Task: estimate the LAK result for a nanosheet of As1 Cr1 S4 (remark: not the ground state).
Answer: largest spin moment on one atom 2.977 μB